Simulation summary

According to DD-PBE0 on HSE06 geometries, an O_As-Si_As pair in ZB GaAs (-1 charge state, S = 1/2, symmetry close to C1) (remark: this charge is never the stable one) has a spin population summed over all As atoms of 0.32 electrons, a spin population summed over all Ga atoms of 0.58 electrons, a spin population summed over all O atoms of 0.08 electrons and a spin population summed over all Si atoms of 0.01 electrons.

At the r²SCAN on HSE06 geometries level, As on N's site next to Li on Ga's site in wurtzite GaN (P63mc) (charge +1, spin 1/2, about C1 symmetry) (remark: a lower, rearranged state exists) shows a spin population summed over all As atoms of 0.37 electrons, a spin population summed over all Ga atoms of 0.13 electrons, a spin population summed over all Li atoms of 0.01 electrons and a spin population summed over all N atoms of 0.49 electrons.